{"compound": "orthorhombic germanium(II) sulfide", "method": "r²SCAN+D4", "G [GPa]": 23, "Young's modulus [GPa]": 54}
{"compound": "Gd6TeO12", "space_group": "R-3", "method": "r²SCAN", "average volume per atom [Å^3/atom]": 14}
{"compound": "Zn2SiTe4", "space_group": "I-42m", "method": "r²SCAN", "mass per unit volume [g/cm^3]": 5.20, "formation energy with respect to competing phases [meV/atom]": 17, "cohesive energy of the solid [eV/atom]": 2.74}
{"compound": "SnBr2", "space_group": "Pnma", "method": "optB86b-vdW", "formation energy per atom [eV/atom]": -0.8, "experiment": "formation enthalpy -265.8 kJ/mol, or -0.9183 eV/atom (298 K)"}